First-principles data

Calculations on a Si dangling bond (backed by two Si and one O) with added NH2 near the interface of HfO2 on Si(001) (0.5 Å into the Si from interface 1, the upper (001) face of Si against HfO2) with r2SCAN (remark: one site in one model; the site was built around H, so may be tight; a lower structure may be missing; not checked against measurements) yield a NH2 binding energy (positive = bound) vs. the free radical, charge state 0 before and after of 4.05 eV, a binding energy (positive if bound) relative to a free NH2 radical (Fermi level at the VBM of Si) of 4.05 eV, a binding energy (positive if bound) relative to a free NH2 radical (Fermi level at mid-gap of Si) of 4.05 eV and a binding energy (positive if bound) relative to a free NH2 radical (Fermi level at the CBM of Si) of 4.05 eV.

With r2SCAN, we obtain for a Si dangling bond (backed by three O) with added NH2 near the interface of SiO2 on the polar faces of 4H-SiC (4.6 Å into the amorphous SiO2 from interface 1, the Si face, (0001), of 4H-SiC against SiO2) (remark: one site in one model; the site was built around H, so may be tight; a lower structure may be missing; not checked against measurements) a NH2 binding energy (positive = bound) vs. the free radical, charge state 0 before and after of 4.88 eV, a binding energy (positive if bound) relative to a free NH2 radical (Fermi level at the VBM of 4H-SiC) of 3.38 eV, a binding energy (positive if bound) relative to a free NH2 radical (Fermi level at mid-gap of 4H-SiC) of 4.68 eV and a binding energy (positive if bound) relative to a free NH2 radical (Fermi level at the CBM of 4H-SiC) of 4.88 eV.